Computed values

When a defect pair of Hf replacing La and interstitial O (Hf(La)–O(i)) in A-La2O3 (charge -1, atom: O with 1 Hf at 1.95 Å, 1 O at 2.42 Å and 3 La at 2.52 to 2.53 Å, part of the defect) is calculated with PBEsol ΔSCF on r²SCAN geometries (remark: such values missed their lab check), the O 1s XPS chemical shift vs. the mean of all oxygen sites in the defect-free crystal is -0.42 eV.

When a surface Ta atom (bonded to 10 Ta, and to C of the adsorbate; level with the adsorbate-free surface's top heavy atom; one of 3 alike) beside intact adsorbed aniline on pristine Ta(110) (adsorbate coverage of 0.81 per nm²) is calculated with RPBE ΔSCF on r²SCAN+rVV10 geometries (remark: its lab check passed, but had no case like this), the binding energy of the Ta 4f7/2 photoemission line (zero at the Fermi level, calibrated using one measured line) is 21.98 eV and the EB(Ta 4f7/2) − EB(substrate Ta 4f7/2) is 0.41 eV.

When Zn_6/α-cristobalite SiO2(101), F coverage 4.9 per nm² (most stable configuration found, no reaction with the surface) is calculated with HSE06+D3(BJ)//r²SCAN+rVV10 (remark: the same calculation in r2SCAN+rVV10 missed its lab check; a larger cell may hold a lower, longer shape), the Eb = [n E_adatom/slab − E_cluster/slab − (n − 1) E_slab]/n is 0.10 eV, the binding energy per atom relative to free atoms (positive = bound) is 0.34 eV and the fragmentation energy into adsorbed clusters of 4 and 2 atoms is 0.20 eV.

We ran LC-ωPBE-D3(BJ)/SMD//B3LYP-D4 with no outer waters and a literature proton hydration energy on the aqueous half-reaction [Cu(NH3)5(H2O)]³⁺ + e⁻ ⇌ [Cu(NH3)5]²⁺ + H2O (remark: the same calculation in ωB97M-V/SMD missed its lab check; the method's mean absolute error on like measurements is 0.44 V) and found that its standard reduction potential on the SHE scale is 2.36 V.

We ran DD-PBE0 on HSE06 geometries on a defect pair of C replacing O and La replacing Al (C(O)–La(Al)) in alpha-Al2O3 (charge +1, spin 1/2, about C1 symmetry, nucleus: Al with 5 O at 1.83 to 1.98 Å and 1 C at 2.26 Å, 2.26 Å from the atom with the most spin) (remark: this charge is never the stable one; the isotropic part lacks core polarization) and found that its ²⁷Al Fermi contact coupling A_iso is 67.5 MHz and its ²⁷Al dipolar hyperfine coupling b (A∥ = a_iso + 2b) is 8.20 MHz.

We ran HSE on a defect pair of a Mg substitutional and an O substitutional (Mg(C)–O(C)) in diamond (C) (charge 0, spin 1, about Cs symmetry, nucleus: C with 3 C at 1.49 to 1.50 Å and 1 Mg at 2.43 Å, with the most spin) (remark: the ground state is unsure) and found that its ¹³C hyperfine tensor eigenvalue with the smallest absolute value is 33.8 MHz, its principal ¹³C hyperfine coupling constant of intermediate magnitude is 34.2 MHz, its principal ¹³C hyperfine coupling constant of largest magnitude is 150 MHz and its core-polarization contribution to the ¹³C isotropic hyperfine coupling constant is -46.1 MHz.

When thermal ALD of TiSi2 on Si-terminated C49-TiSi2(021) (axes a < c < b) from Ti(N(CH3)2)2Cl2, then Si2Cl6, then H2 (doses: 10 Pa for 2 s then 100 Pa for 10 s then 100 Pa for 10 s, with 5 s purges) is calculated with a mean-field microkinetic model on r²SCAN+rVV10//rev-vdW-DF2 (worse than guessing on published processes) (remark: this model missed its lab check; growth from the precursor alone may be false; the model has no sink for the precursor's carbon, so any that stays limits growth; no growth of TiSi2, with solid TiN favoured; that may be false, as this functional puts deposition too far uphill; not yet steady), the net per-cycle Si growth at 200 °C is 0.0085 atoms/nm² and the net per-cycle Ti growth at 200 °C is 0.012 atoms/nm².

When Na replacing Ga (Na(Ga)) in As1 Ga1 (charge -1, spin 1/2, about C3v symmetry, nucleus: Ga with 4 As at 2.41 to 2.47 Å, 6.71 Å from the atom with the most spin, mean of 3 alike) is calculated with DD-PBE0 on HSE06 geometries (remark: the isotropic part lacks core polarization), the gallium-69 contact hyperfine constant is 0.74 MHz and the Ga-69 dipolar hyperfine constant A_dip (A∥ = A_iso + 2A_dip) is 1.76 MHz.

When a Ga atom (bonded to 4 O at 1.84 to 1.88 Å) (the lower in coupling of 2 such) in amorphous Ga-Zn-O with Ga:Zn = 5:1 (quenched structure 3, no defects) is calculated with HSE06 on r²SCAN geometries (remark: such values missed their lab check; a learned potential made the glass), the gallium-71 quadrupolar coupling C_Q is -8.7 MHz.

We ran HSE on a defect pair of B replacing Si and Ge replacing Si (B(Si)–Ge(Si)) in 4H-SiC (P63mc) (4H polytype, charge 0, spin 1/2, on the hexagonal site of Si and the hexagonal site of Si, about C1 symmetry, nucleus: Si with 4 C at 1.86 to 1.89 Å, 1.86 Å from the atom with the most spin, the higher in isotropic coupling's size of 2 such) and found that its spin density integrated over the atom's Voronoi cell is 0.007 electrons, its PAW-sphere s spin population of the atom is -0.003 electrons, its atomic p spin population ρp (PAW sphere) is -0.007 electrons and its atomic d spin population ρd (PAW sphere) is 0.010 electrons.

When a free-standing (110) film of 6 cation layers cut from rutile (P42/mnm) SnO2 (2×1 cell, bare, doped with 1 Ge for Sn per 43 Å² cell, dopants in the outermost cation layer) is calculated with one-shot HSE06 on r²SCAN+rVV10 orbitals and geometries (remark: the same calculation in r2SCAN+rVV10 missed its lab check), the segregation energy of germanium relative to the middle of the film, negative if favourable is -0.136 eV per Ge.

When an ordered monolayer of the carboxylic acid C5H10O2 (R-COOH → RCOO* + ½ H2, R = butyl) on pristine Re(0001) (coverage 5.08 molecules nm⁻², 1 per surface cell) is calculated with rev-vdW-DF2 (remark: this kind of calculation missed its lab check), the molecular layer thickness, taken as the vertical distance from the uncoated surface's top atom to the layer's top atom, H not counted is 7.4 Å.

When a Ga atom (bonded to 4 O; 3.69 Å from the defect) at interstitial H (charge -1; as a hydroxyl; nearest metals Ga at 2.5 Å, Ga at 2.5 Å, Ga at 2.8 Å, Ga at 2.9 Å and Ga at 3.1 Å) in amorphous Ga2O3 is calculated with r²SCAN (remark: not checked against measurements; a learned potential made the glass; metals trap two of the electrons; without the cell's charged background, about 0.2 eV higher per unit of positive charge; with the core hole its sign may differ), the Ga 1s binding energy shift without final-state effects, relative to the Ga average in the defect-free film is -0.35 eV and the ΔEB(Ga 1s, initial state) with respect to the same site in the defect-free cell is -0.04 eV.

When vanadium replacing Si in β-Si3N4 (charge -1, spin 1, about Cs symmetry, nucleus: V with 4 N at 1.88 to 1.94 Å, part of the defect and with the most spin) is calculated with HSE, the spin density integrated over the atom's Voronoi cell is 1.812 electrons, the PAW-sphere s spin population of the atom is 0.013 electrons, the atomic p spin population ρp (PAW sphere) is 0.012 electrons and the atomic d spin population ρd (PAW sphere) is 1.774 electrons.

When the reactant complex of the gas-phase abstraction Hf(N(CH3)2)3Cp + OH → Hf(CH3NCH2)(N(CH3)2)2Cp + H2O (multiplicity: doublet) is calculated with ωB97X-D3(BJ), the relative entropy at 298 K and 1 bar (vs. separated reactants) is -155.6 J/(mol K), the Hf–O bond length (additional bond between the reactants) is 2.00 Å, the order of the additional hafnium-oxygen bond between the two reacting species from Mayer analysis is 1.12, the q_Hirshfeld (first reactant fragment) is 0.25 e and the total spin population on the atoms of the first reactant is 1.00.

When the aqueous half-reaction [WOF(OH)3]⁻ + H2O + e⁻ ⇌ [WF(OH)5]²⁻ is calculated with ωB97M-V/SMD//B3LYP-D4 with 12 explicit outer waters (remark: the method's mean absolute error on like measurements is 0.19 V), the standard reduction potential on the SHE scale is -1.28 V.

We ran r²SCAN+rVV10//rev-vdW-DF2 on the reaction Pt(CH3)2(CO)2(g) + 5/2 O2(g) → Pt(s) + 2 CO2(g) + 2 CO(g) + 2 H2(g) + H2O(g) (remark: this method missed its lab check, putting depositions too far uphill) and found that its electronic energy change of the reaction, ΔE is -8.63 eV, its ΔrG at 200 °C, pi = 1 bar for every gas is -10.89 eV, its ΔrG at 300 °C, pi = 1 bar for every gas is -11.29 eV and its ΔrG at 400 °C, pi = 1 bar for every gas is -11.69 eV.

We ran RPBE on rescaled r²SCAN geometries on O at a vacancy trap on the Ti sublattice of N2 Ta1 Ti1 (I41/amd) (O next to 1 Ti and 2 Ta and 3 N, including the vacancy's formation, O taken from H2O with release of H2, removed Ti referred to the pure element) (remark: not checked against measurements; the real crystal is probably full of vacancies, unlike this ideal one) and found that its solution energy without ZPE correction is 3.93 eV and its solution energy including r2SCAN zero-point energy is 3.75 eV.

We ran HSE on a defect pair of N on the B site and a vacancy on the B sublattice (N(B)–V(B)) in h-BN (at the measured lattice, charge 0, spin 1/2, about Cs symmetry, nucleus: B with 3 N at 1.38 to 1.55 Å, 3.7 Å from the atom with the most spin) (remark: in a test radical the isotropic part was over 25% off the all-electron value) and found that its ¹¹B Fermi contact term A_iso is 5.79 MHz and its dipolar hyperfine coupling T of ¹¹B (A∥ = a_iso + 2T) is 5.40 MHz.

When a defect pair of Sc replacing Hf and Ta replacing Hf (Sc(Hf)–Ta(Hf)) in ferroelectric orthorhombic HfO2 (charge +1, spin 1/2, about C1 symmetry, nucleus: O with 1 Sc at 2.15 Å and 2 Hf at 2.24 Å, with the most spin) is calculated with r²SCAN on HSE06 geometries (remark: the electron may be partly the host's own; in a test radical the isotropic part was over 25% off the all-electron value), the ¹⁷O A_iso is -87.3 MHz and the A_dip(¹⁷O) (A∥ = A_iso + 2A_dip) is -108 MHz.

We ran rev-vdW-DF2 on the reaction SiH3N(CH3)2* → N(CH3)2* + SiH3* on Ni/Si-terminated NiSi(111) precovered with 1.9 (Cp) per nm² (1.54 nm² surface supercell) (remark: a lower path, on which other bonds change too, may exist) and found that its nitrogen-silicon distance in the activated complex (bond being broken) is 2.02 Å, its abs(ν_imag) at the TS, rigid slab is 138 cm⁻¹, its total net Bader charge of the adsorbed species in the TS geometry is -0.41 e and its zero-point energy correction to the forward activation energy is -0.01 eV.

We ran r²SCAN+rVV10 on a parallel bilayer of CdI2-type ZnBr2 on ZrSe2 sliding from AbC AbC to AbC BcA stacking (stacking sequence read from the bottom up, capital letters denote anions, lattice-matched by strain) (remark: not checked against measurements) and found that its unit-cell parameter is 3.764 Å, its ZrSe2 layer biaxial strain is -0.73 %, its biaxial strain of the CdI2-type ZnBr2 layer is 1.07 %, its electrostatic potential step change (top − bottom, in vacuum) is -46.9 mV, its switchable 2D polarization (half the absolute change in out-of-plane dipole moment per unit area) is 0.208 pC/m and its interlayer binding energy per unit area in AbC AbC stacking is 14.68 meV/Å^2.

We ran DD-PBE0 on HSE06 geometries on Pd replacing Si (Pd(Si)) in zinc-blende Si0.5Ge0.5 (F-43m) (an ordered alloy, charge +1, spin 1/2, about C3v symmetry, nucleus: Si with 4 Ge at 2.40 Å, 5.99 Å from the atom with the most spin, mean of 3 alike) (remark: sensitive to the k-mesh; the isotropic part lacks core polarization) and found that its A_iso(²⁹Si) is -7.65 MHz and its axial spin-dipolar term b of the ²⁹Si A-tensor (A∥ = a_iso + 2b) is -1.91 MHz.

We ran rev-vdW-DF2 on the reaction ZrF4* + H* → ZrF3* + HF* on Si-terminated ZrSi2(021) (axes c < a < b) (remark: this method missed its lab check; the path's real top is probably higher; only an estimate, as no saddle converged) and found that its activation energy relative to the separately adsorbed reactants is 1.96 eV.